Formula  System  Theory  Remark  Result
the reaction CHNH2* → CHNH* + H* on Mo(111)  -  RPBE//rev-vdW-DF2  -  intrinsic activation energy of the surface step, from the adsorbed reactant 0.84 eV
dissociation of adsorbed RuOF into adsorbed RuO and F on N-precovered Ru(0001) (5.9 N atoms per nm²)  lateral cell area: 1.02 nm²  optB88-vdW//rev-vdW-DF2  the same calculation in rev-vdW-DF2 missed its lab check on clean surfaces' barriers; the barrier may be too high, as the path starts above the reactants' lowest state  intrinsic activation energy of the surface step, from the adsorbed reactant 1.03 eV; activation energy of the reverse reaction from the separately adsorbed products 1.21 eV; change in transition-state energy from the clean surface, with both energies relative to the gas 1.23 eV
dissociation of adsorbed CH<sub>3</sub>OH into adsorbed CH<sub>2</sub>OH and H on Cl-precovered Rh(111) (6.0 Cl atoms per nm²)  lateral cell area: 1.01 nm²  RPBE//rev-vdW-DF2  -  intrinsic activation energy of the surface step, from the adsorbed reactant 1.02 eV; activation energy of the reverse reaction from the separately adsorbed products 0.58 eV; change in transition-state energy from the clean surface, with both energies relative to the gas 0.16 eV
C6* chain scission to CCCC* and C2* on Ir(211)  chain-C6: a chain of bare carbon atoms  rev-vdW-DF2  this method missed its lab check  intrinsic activation energy of the surface step, from the adsorbed reactant 1.25 eV
reaction CH* → C* + H* on Al-terminated Al<sub>3</sub>Ta(110)  -  r2SCAN+rVV10//rev-vdW-DF2  the same calculation in rev-vdW-DF2 missed its lab check  intrinsic activation energy of the surface step, from the adsorbed reactant 1.91 eV
surface reaction AlH<sub>2</sub>_ads → AlH_ads + H_ads on IrAl(110), Al/Ir termination  -  RPBE//rev-vdW-DF2  a bond is so stretched that an adsorbate may be little more than its pieces  intrinsic activation energy of the surface step, from the adsorbed reactant 0.17 eV